DFT results

With GFN1-xTB (tight binding), we obtain for Si2 Sn1 (P3m1) (ε_biax = +3.6% in the (0001) plane) an elastic strain energy of 22.85 meV per atom and a direction-averaged in-plane stress σip (positive for tension) of 3.767 GPa.

With MACE-MPA-0 (machine-learned potential), we obtain for spinel CdAl₂O₄ (Fd-3m) (+1.5% [110]/[001] shear strain) an elastic strain energy of 0.809 meV per atom and a shear stress of 1.598 GPa.

With PBEsol, we obtain for Ag1 Bi1 F4 (I4₁/amd) (ε_biax = +2.4% in the (001) plane) an elastic strain energy of 6.080 meV per atom and a direction-averaged in-plane stress σip (positive for tension) of 2.674 GPa.

With Stillinger-Weber (force field), we obtain for 15R-ZnS (uniaxially strained by -3% along [1-100]) an elastic strain energy of 4.082 meV per atom and a uniaxial stress σ (positive in tension) of -2.349 GPa.

With PBEsol, we obtain for LaHS2 (P21/m) (-3% uniaxial strain along [100]) an elastic strain energy of 3.932 meV per atom and a uniaxial stress σ (positive in tension) of -1.898 GPa.

With PBEsol, we obtain for Al1 La1 Te2 (Pm) (uniaxially strained by -3.6% along [001]) an elastic strain energy of 12.07 meV per atom and a uniaxial stress σ (positive in tension) of -3.872 GPa.

With MEAM (force field), we obtain for A15 Fe (Pm-3n) (ε_biax = +2.4% in the (001) plane) an elastic strain energy of 14.07 meV per atom and a direction-averaged in-plane stress σip (positive for tension) of 7.478 GPa.

With rev-vdW-DF2, we obtain for 2H-MoTe₂ (P6₃/mmc) (uniaxially strained by +0.75% along [1-100]) an elastic strain energy of 0.468 meV per atom and a uniaxial stress σ (positive in tension) of 0.830 GPa.

With PET-MAD-S 1.6 (machine-learned potential), we obtain for Ag1 Au1 Sc1 (I4mm) (uniaxially strained by +2% along [110]) an elastic strain energy of 3.691 meV per atom and a uniaxial stress σ (positive in tension) of 3.134 GPa.

With PET-OMAD-S (machine-learned potential), we obtain for Ca2 Mg1 Pd2 (Immm) (ε_biax = +1.6% in the (001) plane) an elastic strain energy of 4.110 meV per atom and a direction-averaged in-plane stress σip (positive for tension) of 1.830 GPa.

With PBEsol, we obtain for Au1 Br1 Cl1 I1 Na4 (P2/m) (+1.6% uniaxial deformation along [001], cell otherwise fixed) an elastic strain energy of 0.739 meV per atom and a uniaxial stress σ (positive in tension) of 0.546 GPa.

With r2SCAN+SOC, we obtain for Al1 Ga2 In1 Sb4 (I-4) (uniaxially strained by +1% along [110]) an elastic strain energy of 0.741 meV per atom and a uniaxial stress σ (positive in tension) of 0.776 GPa.